otherwise H-terminated Si(001)-2×1, band of the umbrella of GeH3 bonded to Ge (one mode per cell) at the reacting site before the step GeH3* → GeH* + H2(g) (at the two atoms of one dimer (Ge-GeH3 and Ge-H)), cell area 2.4 nm² by rev-vdW-DF2 -> harmonic vibrational frequency 739 cm-1